DFT results

DFT (PBEsol) run on Ra₂ZnF₆ (P-3m1), at the lattice parameters of Ba₂ZnF₆ (remark: without LO-TO splitting) finished: highest optical phonon frequency at Γ = 460 cm^-1
vdW-DF run on Ca₃ZnO₄ (I4/mmm) (remark: without LO-TO splitting) finished: highest optical phonon frequency at Γ = 418 cm^-1
hybrid DFT (HSE06) run on L12 Ni₃Fe, [110] axis strained uniaxially by -1% (remark: without LO-TO splitting) finished: highest optical phonon frequency at Γ = 308 cm^-1
PET-OMat-S (machine-learned potential) run on CaCo₂SiP (I4mm) (remark: without LO-TO splitting) finished: highest optical phonon frequency at Γ = 379 cm^-1
r2SCAN+D3(BJ) run on NbSnSSe₃ (P3m1) (remark: without LO-TO splitting) finished: highest optical phonon frequency at Γ = 333 cm^-1
PET-OMat-S (machine-learned potential) run on ordered Ta₀.₅Nb₀.₅Au (P4/mmm) (remark: without LO-TO splitting) finished: highest optical phonon frequency at Γ = 177 cm^-1
DFT (r2SCAN) run on B2 RuAl (remark: without LO-TO splitting) finished: highest optical phonon frequency at Γ = 323 cm^-1
DFT (r2SCAN) run on MgGeSb₂ (I-42d), pressurized to 1.5 GPa (remark: without LO-TO splitting) finished: highest optical phonon frequency at Γ = 271 cm^-1
MACE-MPA-0 (machine-learned potential) run on AlB3As4 (R3m), at 8 GPa (remark: without LO-TO splitting) finished: highest optical phonon frequency at Γ = 559 cm^-1
SevenNet-0 (machine-learned potential) run on Co2FePd5 (I4/mmm) (remark: without LO-TO splitting) finished: highest optical phonon frequency at Γ = 221 cm^-1
DFT (r2SCAN) run on Co2N (Pnnm), +2.4% biaxial strain in the (001) plane, other dimensions held (remark: without LO-TO splitting) finished: highest optical phonon frequency at Γ = 570 cm^-1
PET-OMAD-S (machine-learned potential) run on PbSi₇ (Cmm2) (remark: without LO-TO splitting) finished: highest optical phonon frequency at Γ = 489 cm^-1
EAM (force field) run on Pt₃Au₂Cu (P-3m1), [1-100] axis strained uniaxially by -1% (remark: without LO-TO splitting) finished: highest optical phonon frequency at Γ = 229 cm^-1
r2SCAN+D3(BJ)-ATM run on α-cristobalite GeO₂ (P4₁2₁2), under biaxial strain of +3% in the (110) plane (remark: without LO-TO splitting) finished: highest optical phonon frequency at Γ = 950 cm^-1; vs measured: unstrained GeO2 (rutile, P42/mnm): highest zone-centre phonon = 870 cm⁻¹ (B2g Raman)
DFT (PBEsol) run on NbFe₄Au (F-43m), at the lattice parameters of ZrFe₄Au (remark: without LO-TO splitting) finished: highest optical phonon frequency at Γ = 311 cm^-1
hybrid DFT (HSE06) run on Nb₅Cu (Cmmm) (remark: without LO-TO splitting) finished: highest optical phonon frequency at Γ = 243 cm^-1